* cubic ZnPdTi$_2$ in F-43m, #216: SOGGA density of electronic states g(E) within roughly 0.4 eV on either side of the Fermi level 0.896 states/eV per atom, spin polarisation near the Fermi level 70.07 %, maximum local spin moment 1.014 μ_B
* monoclinic TiHf$_5$Si$_6$ in C2, #5: r2SCAN density 9.265 g/cc, ⟨d$_{NN}$⟩ 2.536 angstrom, cell parameter a 8.267 angstrom, unit-cell parameter b 9.733 angstrom, c-axis length 5.221 angstrom, interaxial angle β in the conventional cell 108.9 deg
* BaSr3Pd in Pm-3m, Cs substituting for Ba, 1 in 8: r2SCAN+SOC density of electronic states g(E) within roughly 0.4 eV on either side of the Fermi level 0.837 states/eV per atom
* rhombohedral PbMgS$_2$ in R-3m, #166: HSE06 atomic volume 21.9 Å3/atom
* trigonal Ga$_3$In$_5$As$_8$ in P3m1, #156, Fe substitutional on Ga (FeGa), 1 in 6: r2SCAN M$_{tot}$ per cell 4.946 μ_B, maximum local spin moment 3.635 μ_B
* triclinic Pb$_3$MgS$_3$Se in P1, #1, neutral Pb monovacancy (VPb) (site 2 of 3), 32-atom cell, from the pure elements: r2SCAN+rVV10 formation enthalpy 2.56 eV
* tetragonal NiBa$_2$O$_4$ in I4/mmm, #139, K substitutional on Ba (KBa), 25% K: PBEsol+DMFT long-time d-shell moment in the paramagnet (maximum over sites) 0.374 μ_B, largest instantaneous d-shell magnetic moment 1.329 μ_B
* tetragonal RhIr$_2$Fe in I-4m2, #119, (100) face, 3.8 Å film: PBEsol work function Φ 5.02 eV
* monoclinic Al$_2$Ga$_6$N$_5$P$_3$ in Cm, #8, Sn substitutional on P (SnP) (site 3 of 3), 1 in 6: PBEsol energy of substitution 3.16 eV
* Mg3N2 in P63/mmc, (10-10) surface, 6.0 Å film: r2SCAN ionization potential (IP) 3.41 eV
* tetragonal Ga$_4$CuPt in P4/mmm, #123, (101) face, 6.7 Å film: r2SCAN calculated band-gap energy 0.00 eV
* tetragonal Ga$_2$GeTe in I-42d, #122: PET-OMat-S+D3(BJ) (machine-learned potential) elastic tensor component C$_{44}$ 36.07 GPa, ν$_H$ 0.265, longitudinal sound velocity v$_l$ (polycrystalline) 4.030 km s⁻¹, speed of sound (shear waves, polycrystal) 2.278 km s⁻¹, Debye temperature from elastic constants 252.4 K
* SmSeO3Cl in Pnma, Y substituting for Sm, 1 in 4: r2SCAN M$_{tot}$ per cell 15 μ_B, maximum local spin moment 4.844 μ_B
* InLiSi$_2$O$_6$ pyroxene, (001) face, 7.6 Å film: HSE12 electron affinity (EA) 3.58 eV
* rhombohedral ZnCuRhLa in R3m, #160, (11-20) face, 8.5 Å film: HSE06 work function Φ 3.36 eV
* tetragonal B$_2$AsP in P-4m2, #115: WC atomic volume 12.6 Å3/atom
* AgSeO₃, neutral Se_{Ag} in a sheet, 20-atom host supercell: HSE06 (remark: doubtful) work function Φ 5.97 eV
* monoclinic barium diselenite (BaSe$_2$O$_5$) in C2/c, #15, isolated sheet, 1 layer: rVV10 (remark: doubtful) direction-averaged hole mass m$_h$ (harmonic mean) 5.625 m0
* tetragonal FeVTi$_2$ in P4/mmm, #123: SevenNet-l3i5 (machine-learned potential) formation energy per atom -0.26 eV/atom
* rhombohedral Sn$_2$AuPd$_3$Sb$_6$ in R-3, #148: r2SCAN cell parameter a 9.303 angstrom, c-axis length 11.40 angstrom
* CdHg4Se2Te3 in R3m: PBEsol min. optical phonon freq. at Γ (imag. as negative) 15.84 cm^-1
* orthorhombic Cd$_5$STe$_4$ in Imm2, #44, (100) face, 4.5 Å film: HSE06 E$_{surf}$ 0.19 J/m2
* triclinic CuSc$_8$C$_4$ in P-1, #2, Mg substitutional on Sc (MgSc) (site 1 of 2), 1 in 16: LDA density of electronic states g(E) within roughly 0.4 eV on either side of the Fermi level 0.774 states/eV per atom
* MgZn3SSe3 in P3m1, (11-20) surface, 6.0 Å film: HSE06 calculated band-gap energy 3.48 eV